Computed values

BP (F-43m) with Mg on 1.56% of the B sites (6.7×10²⁰ cm⁻³), periodic array of neutral dopants, at the undoped r2SCAN lattice, no spin-orbit coupling
functional: HSE06 on r2SCAN geometries
remark: not checked against measurements; its carriers are neither clearly free nor bound; the valence band edge is ill-defined
theoretical mean energy of the in-gap impurity band above the valence band maximum: 0.15 eV
theoretical in-gap impurity band minimum (energy above the VBM): -0.04 eV
theoretical maximum energy of the in-gap impurity band (IB), referenced to Ev: 0.32 eV
occupancy of the in-gap impurity band: 81 %
Mg contribution to the impurity band in the band gap: 4 %
weight on the first coordination shell of Mg of the impurity band (IB) within the bandgap: 30 %

R3m-phase InGaZnO4 doped on the Zn site at Pb/(Pb + Zn) = 25 at.% (3.1×10²¹ Pb atoms/cm³), Ga and Zn ordered into separate layers, periodic C1h impurity centers in the neutral charge state, lattice vectors from r2SCAN before doping, SOC off
functional: r2SCAN
remark: not checked against measurements; the host is distorted throughout the cell
theoretical mean energy of the in-gap impurity band above the valence band maximum: 1.58 eV
theoretical in-gap impurity band minimum (energy above the VBM): 0.76 eV
theoretical maximum energy of the in-gap impurity band (IB), referenced to Ev: 1.80 eV
occupancy of the in-gap impurity band: 100 %
Pb contribution to the impurity band in the band gap: 29 %
weight on the first coordination shell of Pb of the impurity band (IB) within the bandgap: 54 %

SiGe (F-43m) with Se on 3.12% of the Si sites (7.3×10²⁰ cm⁻³), ordered alloy, periodic array of neutral dopants, at the undoped r2SCAN lattice, site symmetry -43m, no spin-orbit coupling
functional: LAK on r2SCAN geometries
remark: not checked against measurements; its carriers are neither clearly free nor bound
theoretical mean energy of the in-gap impurity band above the valence band maximum: 0.99 eV
theoretical in-gap impurity band minimum (energy above the VBM): 0.53 eV
theoretical maximum energy of the in-gap impurity band (IB), referenced to Ev: 1.15 eV
occupancy of the in-gap impurity band: 96 %
Se contribution to the impurity band in the band gap: 13 %
weight on the first coordination shell of Se of the impurity band (IB) within the bandgap: 45 %

AlN (P63mc) with Ge on 6.25% of the Al sites (3.0×10²¹ cm⁻³), periodic array of neutral dopants, at the undoped r2SCAN lattice, no spin-orbit coupling
functional: r2SCAN
remark: not checked against measurements; its carriers are neither clearly free nor bound
theoretical mean energy of the in-gap impurity band above the valence band maximum: 4.76 eV
theoretical in-gap impurity band minimum (energy above the VBM): 3.74 eV
theoretical maximum energy of the in-gap impurity band (IB), referenced to Ev: 5.33 eV
occupancy of the in-gap impurity band: 50 %
Ge contribution to the impurity band in the band gap: 36 %
weight on the first coordination shell of Ge of the impurity band (IB) within the bandgap: 49 %

heavily chlorine-doped InAs (F-43m, 1.1×10²¹ dopant atoms/cm³ on 6.25% of the arsenic sites), periodic array of neutral dopants, at the undoped r2SCAN+rVV10 lattice, site symmetry mm2, no spin-orbit coupling
functional: LAK on r2SCAN geometries
remark: not checked against measurements; the host is distorted throughout the cell
theoretical mean energy of the in-gap impurity band above the valence band maximum: 0.10 eV
theoretical in-gap impurity band minimum (energy above the VBM): -0.12 eV
theoretical maximum energy of the in-gap impurity band (IB), referenced to Ev: 0.19 eV
occupancy of the in-gap impurity band: 100 %
Cl contribution to the impurity band in the band gap: 7 %
weight on the first coordination shell of Cl of the impurity band (IB) within the bandgap: 33 %

Sb-substituted R3m InGaZnO4 (Ga-site fraction 6.25%, dopant density 7.7×10²⁰ cm⁻³), Ga/Zn layer-ordered crystal, charge-neutral dopants repeated periodically, cell at the pristine-host r2SCAN lattice, dopant site 3m, spin-orbit omitted
functional: LAK on r2SCAN geometries
remark: not checked against measurements; another form is close in energy, and other methods may prefer it
theoretical mean energy of the in-gap impurity band above the valence band maximum: 1.71 eV
theoretical in-gap impurity band minimum (energy above the VBM): 1.39 eV
theoretical maximum energy of the in-gap impurity band (IB), referenced to Ev: 1.78 eV
occupancy of the in-gap impurity band: 100 %
Sb contribution to the impurity band in the band gap: 30 %
weight on the first coordination shell of Sb of the impurity band (IB) within the bandgap: 44 %

R3m-phase InGaZnO4 doped on the Zn site at Sn/(Sn + Zn) = 25 at.% (3.1×10²¹ Sn atoms/cm³), Ga and Zn ordered into separate layers, periodic C1h impurity centers in the neutral charge state, lattice vectors from r2SCAN before doping, SOC off
functional: r2SCAN
remark: not checked against measurements; the host is distorted throughout the cell; another form is close in energy, and other methods may prefer it
theoretical mean energy of the in-gap impurity band above the valence band maximum: 2.35 eV
theoretical in-gap impurity band minimum (energy above the VBM): 1.25 eV
theoretical maximum energy of the in-gap impurity band (IB), referenced to Ev: 2.69 eV
occupancy of the in-gap impurity band: 100 %
Sn contribution to the impurity band in the band gap: 29 %
weight on the first coordination shell of Sn of the impurity band (IB) within the bandgap: 45 %

As-substituted GaN (P63mc, N-site dopant fraction 1.39%, dopant density 6.1×10²⁰ cm⁻³), neutral dopants in a periodic supercell, undoped r2SCAN lattice parameters, without SOC
functional: r2SCAN
remark: not checked against measurements
theoretical mean energy of the in-gap impurity band above the valence band maximum: 0.12 eV
theoretical in-gap impurity band minimum (energy above the VBM): 0.03 eV
theoretical maximum energy of the in-gap impurity band (IB), referenced to Ev: 0.22 eV
occupancy of the in-gap impurity band: 100 %
As contribution to the impurity band in the band gap: 19 %
weight on the first coordination shell of As of the impurity band (IB) within the bandgap: 14 %

S-site-doped 2H-MoS2 (P63/mmc) with an atomic ratio Si/(S + Si) of 2.08% (7.7×10²⁰ cm⁻³), bulk layered structure, periodically repeated neutral impurities, r2SCAN+rVV10 lattice of the pure host, spin-orbit coupling not included
functional: TASK on r2SCAN+rVV10 geometries
remark: not checked against measurements; the valence band edge is ill-defined
theoretical mean energy of the in-gap impurity band above the valence band maximum: 0.26 eV
theoretical in-gap impurity band minimum (energy above the VBM): 0.19 eV
theoretical maximum energy of the in-gap impurity band (IB), referenced to Ev: 0.43 eV
occupancy of the in-gap impurity band: 0.0 %
Si contribution to the impurity band in the band gap: 22 %
weight on the first coordination shell of Si of the impurity band (IB) within the bandgap: 23 %

Si (Fd-3m) with S on 1.56% of the Si sites (7.7×10²⁰ cm⁻³), periodic array of neutral dopants, at the undoped r2SCAN lattice, no spin-orbit coupling
functional: LAK on r2SCAN geometries
remark: not checked against measurements; its carriers are neither clearly free nor bound
theoretical mean energy of the in-gap impurity band above the valence band maximum: 1.08 eV
theoretical in-gap impurity band minimum (energy above the VBM): 0.68 eV
theoretical maximum energy of the in-gap impurity band (IB), referenced to Ev: 1.25 eV
occupancy of the in-gap impurity band: 93 %
S contribution to the impurity band in the band gap: 15 %
weight on the first coordination shell of S of the impurity band (IB) within the bandgap: 38 %

Ti_Ge-doped rutile-type GeO2 (P42/mnm) at 6.25% Ge-site occupancy (2.2×10^21 cm^-3), neutral dopants in a periodic supercell, undoped r2SCAN lattice parameters, without SOC
functional: LAK on r2SCAN geometries
remark: not checked against measurements
theoretical mean energy of the in-gap impurity band above the valence band maximum: 2.93 eV
theoretical in-gap impurity band minimum (energy above the VBM): 2.85 eV
theoretical maximum energy of the in-gap impurity band (IB), referenced to Ev: 2.98 eV
occupancy of the in-gap impurity band: 0.0 %
Ti contribution to the impurity band in the band gap: 86 %
weight on the first coordination shell of Ti of the impurity band (IB) within the bandgap: 2 %

InAs:Sn (F-43m, N_Sn = 2.8×10²⁰ cm⁻³, 1.56% of As sites), neutral dopants in a periodic supercell, lattice constants fixed at the undoped r2SCAN+rVV10 values, without SOC
functional: TASK on r2SCAN geometries
remark: not checked against measurements; its carriers are neither clearly free nor bound; the valence band edge is ill-defined
theoretical mean energy of the in-gap impurity band above the valence band maximum: 0.08 eV
theoretical in-gap impurity band minimum (energy above the VBM): 0.03 eV
theoretical maximum energy of the in-gap impurity band (IB), referenced to Ev: 0.17 eV
occupancy of the in-gap impurity band: 72 %
Sn contribution to the impurity band in the band gap: 16 %
weight on the first coordination shell of Sn of the impurity band (IB) within the bandgap: 13 %